[derived from HSE06, and from the study of self-trapping (r²SCAN, with the carrier's self-interaction removed), with any spin-orbit correction] Lu2BiSc(BO3)4 in No. 1: calculated band gap, with any spin-orbit shift, less the depth of the self-trapped electron's level = 1.44 eV
[r²SCAN] Re2C in No. 194, (10-10) slab: surface energy = 3.8 J/m2
[r²SCAN+rVV10] Ba4AsTe2Br in I4/mmm: volume = 41 Å³/atom
[r²SCAN] Zr2Si2AsSe in No. 129: mean surface energy of the equilibrium shape = 0.44 J/m², share of the equilibrium shape on its main form of face = 78 %, flatness of the equilibrium shape = 7.08, elongation of the equilibrium shape = 1, sphericity of the equilibrium shape = 0.53, formation energy of a 5 nm particle = -0.906 eV per atom
[HSE06] GaAlN2 in No. 156: calculated least direct gap = 4.24 eV, calculated band gap with spin-orbit coupling = 4.23 eV, density = 4.76 g/cm³, energy above competing phases = 8 meV/atom
[r²SCAN] La4Sc4PS10Cl in No. 1: volume = 23 Å³/atom
[r²SCAN] BiW2Se2S2BrCl2 in No. 1, (001) slab: surface energy = 0.0 J/m2
[r²SCAN] Li4CaGd2Al2N6 in No. 12: shear modulus = 91 GPa, Young's modulus = 215 GPa